DFT results

1. tetragonal CoRh4 (110) surface in I4/m, no. 87, 12.5 Å film: HSE06 hybrid DFT theoretical bandgap energy 0.00 eV